When Ag16Al9B7S32 (I-4) (no spin) is calculated with B3LYP, the crystal density is 4.01 g cm⁻³.

We ran DFT-r2SCAN on SnCdNa2S4 (I-4, No. 82) and found that its heat of formation is -1.0 eV atom⁻¹.